First-principles data

zinc-blende GaP (F-43m), interstitial Na, with the pure elements as reservoirs by rev-vdW-DF2 with HSE06 band edges (remark: a lower state may be missing; not checked against measurements) → defect formation energy at mid-gap 1.45 eV, lowest-formation-energy charge state at midgap 1 e
zincblende CdS (F$\bar{4}$3m, No. 216), interstitial Cu (Cu$_\text{i}$), Δμ$_{i}$ = 0 for all elements, relative to the elemental phases by r2SCAN with HSE06 band edges (remark: a lower state may be missing; not checked against measurements) → defect formation energy at mid-gap 0.54 eV, lowest-formation-energy charge state at midgap 1 e
sapphire (Al$_{2}$O$_{3}$), substitutional Hf impurity at the Al site (Hf$_\text{Al}$), Δμ$_{i}$ = 0 for all elements, relative to the elemental phases by hybrid DFT (HSE06) (remark: a hybrid suits this metal reservoir poorly; not checked against measurements) → defect formation energy at mid-gap 0.75 eV, lowest-formation-energy charge state at midgap 1 e, formation energy at the VBM for charge state +1 -3.31 eV, formation energy at the VBM for charge state 0 3.45 eV, formation energy at the VBM for charge state -1 10.84 eV, formation energy at the VBM for charge state -3 26.70 eV
ScAl$_{7}$N$_{8}$ (Cm, No. 8), substitutional Zr impurity at the Al site (Zr$_\text{Al}$), ordered alloy, Wyckoff position 2a, coordinated by 4 N at an average distance of 1.91 Å, chemical potentials referenced to the elemental phases by rev-vdW-DF2 with HSE06 band edges (remark: not checked against measurements) → defect formation energy at mid-gap 0.41 eV, lowest-formation-energy charge state at midgap 1 e
polar orthorhombic ZrO$_{2}$, substitutional Mo impurity at the Zr site (Mo$_\text{Zr}$), Δμ$_{i}$ = 0 for all elements, relative to the elemental phases by hybrid DFT (HSE06) (remark: a hybrid suits this metal reservoir poorly; not checked against measurements) → defect formation energy at mid-gap 5.64 eV, lowest-formation-energy charge state at midgap 0.00 e, formation energy at the VBM for charge state +2 0.70 eV, formation energy at the VBM for charge state +1 3.05 eV, formation energy at the VBM for charge state 0 5.64 eV, formation energy at the VBM for charge state -1 9.47 eV
h-BN, interstitial Ar (Ar$_\text{i}$), Δμ$_{i}$ = 0 for all elements, relative to the elemental phases by rev-vdW-DF2 with HSE06 band edges (remark: a lower state may be missing; not converged with the cell's size; not checked against measurements) → defect formation energy at mid-gap 3.58 eV, lowest-formation-energy charge state at midgap 0.00 e
zincblende GeSi, substitutional K impurity at the Ge site (K$_\text{Ge}$), Δμ$_{i}$ = 0 for all elements, relative to the elemental phases by r2SCAN with HSE06 band edges (remark: not converged with the cell's size; not checked against measurements) → defect formation energy at mid-gap 4.75 eV, lowest-formation-energy charge state at midgap -1 e
zinc-blende InAs (F-43m), Hf on In's site, with the pure elements as reservoirs by hybrid DFT (HSE06) (remark: a hybrid suits this metal reservoir poorly; not checked against measurements) → defect formation energy at mid-gap -0.47 eV, lowest-formation-energy charge state at midgap 1 e, formation energy at the VBM for charge state +1 -0.69 eV
Al$_{7}$BN$_{8}$ (Cm, No. 8), substitutional vanadium impurity at the Al site, ordered alloy, 4-fold N-coordinated 4b site, mean host bond length 1.90 Å, pure-element chemical potentials by r2SCAN with HSE06 band edges (remark: not checked against measurements) → defect formation energy at mid-gap 1.81 eV, lowest-formation-energy charge state at midgap 1 e
tetragonal BaTiO3 (P4mm), Na on Ti's site, with the pure elements as reservoirs by r2SCAN with HSE06 band edges (remark: the perfect host is probably unstable at 0 K; not checked against measurements) → defect formation energy at mid-gap 7.06 eV, lowest-formation-energy charge state at midgap -3 e
4H-SiC (P63mc), Cu on Si's site, on the 2b site with 4 C neighbours at a mean 1.89 Å, with the pure elements as reservoirs by rev-vdW-DF2 with HSE06 band edges (remark: not checked against measurements) → defect formation energy at mid-gap 5.05 eV, lowest-formation-energy charge state at midgap -1 e
diamond-cubic Ge, interstitial Mo (Mo$_\text{i}$), Δμ$_{i}$ = 0 for all elements, relative to the elemental phases by hybrid DFT (HSE06) (remark: an unsure finite-size correction; a lower state may be missing; a hybrid suits this metal reservoir poorly; not checked against measurements) → defect formation energy at mid-gap 3.86 eV, lowest-formation-energy charge state at midgap 1 e, formation energy at the VBM for charge state +1 3.48 eV, formation energy at the VBM for charge state 0 3.87 eV
zincblende InP (F$\bar{4}$3m, No. 216), interstitial Ru (Ru$_\text{i}$), Δμ$_{i}$ = 0 for all elements, relative to the elemental phases by hybrid DFT (HSE06) (remark: a lower state may be missing; a hybrid suits this metal reservoir poorly; not checked against measurements) → defect formation energy at mid-gap 2.60 eV, lowest-formation-energy charge state at midgap 1 e, formation energy at the VBM for charge state +2 1.60 eV, formation energy at the VBM for charge state +1 1.90 eV, formation energy at the VBM for charge state 0 2.78 eV
alpha-TeO2 (P41212), Al on Te's site, with the pure elements as reservoirs by rev-vdW-DF2 with HSE06 band edges (remark: not checked against measurements) → defect formation energy at mid-gap -4.05 eV, lowest-formation-energy charge state at midgap -1 e
hexagonal La$_{2}$O$_{3}$, interstitial H (H$_\text{i}$), Δμ$_{i}$ = 0 for all elements, relative to the elemental phases by r2SCAN with HSE06 band edges (remark: a lower state may be missing; not checked against measurements) → defect formation energy at mid-gap 0.17 eV, lowest-formation-energy charge state at midgap 1 e
romarchite (SnO), interstitial Pt (Pt$_\text{i}$), Δμ$_{i}$ = 0 for all elements, relative to the elemental phases by r2SCAN+rVV10 with HSE06 band edges (remark: an unsure finite-size correction; a lower state may be missing; not checked against measurements) → defect formation energy at mid-gap 1.59 eV, lowest-formation-energy charge state at midgap 0.00 e